With rev-vdW-DF2//r2SCAN+rVV10, we obtain for dicarbonyl(cyclopentadienyl)(ethyl)ruthenium adsorbed on W (110), bare (1.13 nm² cell) (remark: this method missed its lab check on desorption) a molecular adsorption energy (negative if bound) of -3.90 eV.
Calculations on MoOCl4 adsorbed on amorphous SiO2 with 4.1 OH per 100 Å² of surface (1.45 nm² cell) with optB88-vdW//r2SCAN+rVV10 (remark: not checked against measurements; one patch of a glass that a learned potential made; the slab has a lower form) yield a molecular adsorption energy (negative if bound) of -0.95 eV.
Calculations on Mo(CO)6 adsorbed on a full inhibitor layer of 2,2,6,6-tetramethyl-3,5-heptanedione (enol) (bound by Hthd + NH2* → C11H19O2* + NH3; 1.7 per nm²), less one molecule per cell, on amorphous Si3N4, surface groups: 4.3 NH2/nm² + 4.3 NH/nm² (1.16 nm² cell) with optB88-vdW//r2SCAN+rVV10 (remark: not checked against measurements; one patch of a glass that a learned potential made; the reference layer relaxed to a lower form; the slab has a lower form) yield a molecular adsorption energy (negative if bound) of -0.84 eV.
With rev-vdW-DF2//r2SCAN+rVV10, we obtain for H2O adsorbed on a full inhibitor layer of ethanethiol (bound by EtSH → C2H5S* + ½ H2; 6.3 per nm²) on Ru (0001), bare (1.57 nm² cell) (remark: r2SCAN+rVV10 missed its lab check on layers' densities and losses) a molecular adsorption energy (negative if bound) of -0.04 eV.
With HSE06-D3(BJ)//r2SCAN+rVV10, we obtain for butyl(dimethylamino)dimethylsilane adsorbed on amorphous HfO2 with 6.7 OH per 100 Å² of surface (1.19 nm² cell) (remark: not checked against measurements; crowded by its periodic images; one patch of a glass that a learned potential made) a molecular adsorption energy (negative if bound) of -1.59 eV.
Calculations on MoCl5 adsorbed on a full inhibitor layer of bis(dimethylamino)dimethylsilane (bound by SiMe2(NMe2)2 → SiC4H12N* + C2H6N*; 1.1 per nm²) on clean TiN (100) facet (1.78 nm² cell) with rev-vdW-DF2//r2SCAN+rVV10 (remark: not checked against measurements) yield a molecular adsorption energy (negative if bound) of -3.52 eV.